DFT results

At the HSE06 level, the yttrium–vacancy complex (Y_Al–Vac_Al) in alpha-Al2O3 (charge 0, spin 1/2, about C1 symmetry, nucleus: Al with 6 O at 1.86 to 1.94 Å, 1.89 Å from the atom with the most spin) (remark: a lower, rearranged state exists; the isotropic part lacks core polarization) shows a principal ²⁷Al hyperfine value (smallest in size) of -16.9 MHz, a principal ²⁷Al hyperfine value (middle in size) of -20.1 MHz and a principal ²⁷Al hyperfine value (largest in size) of -20.4 MHz.